Compound, System, Method, Remark, Result
amorphous In-Ga-Zn oxide (In:Ga:Zn = 3:2:1), "O atom (bonded to 2 In and 1 Ga at 1.91 to 2.11 Å), defect-free, quenched sample 1", HSE06 on r2SCAN geometries, such values missed their lab check; a learned potential made the glass, ¹⁷O NMR quadrupolar coupling parameter C_Q 6.32 MHz
amorphous In-Ga-Zn oxide (In:Ga:Zn = 10:1:1), "O atom (bonded to 4 In at 2.15 to 2.26 Å), defect-free, quenched sample 4", r²SCAN, such values missed their lab check; a learned potential made the glass, ¹⁷O NMR quadrupolar coupling parameter C_Q 2.15 MHz; asymmetry η_Q of the quadrupole coupling tensor 0.68
amorphous In-Ga oxide (In:Ga = 1:1), "O atom (bonded to 2 In and 1 Ga; 1.55 Å from the defect) at interstitial H (charge -1; as a hydroxyl; nearest metals Ga at 2.4 Å, Ga at 2.4 Å, Ga at 2.6 Å, In at 2.9 Å and In at 3.1 Å)", HSE06 on r2SCAN geometries, "such values missed their lab check; a learned potential made the glass; it may ionize in a larger cell; metals trap two of the electrons, and in HSE06 such forms are almost never as stable as charge +1; includes a lasting rearrangement of the glass", ¹⁷O NMR quadrupolar coupling parameter C_Q 4.23 MHz
low-density a-InGaZnO4 (ρ = 5.53 g/cm³), "O atom (bonded to 1 In, 1 Ga and 2 Zn; 2.72 Å from the defect) at an O vacancy (charge +2; the missing O was bonded to 1 Ga and 3 Zn; nearest metals Ga at 2.3 Å, Zn at 2.6 Å, Zn at 3.1 Å, Zn at 3.5 Å and Ga at 3.6 Å)", r²SCAN, "such values missed their lab check; a learned potential made the glass; the sign means little, as η is near 1", ¹⁷O NMR quadrupolar coupling parameter C_Q -3.79 MHz; asymmetry η_Q of the quadrupole coupling tensor 0.95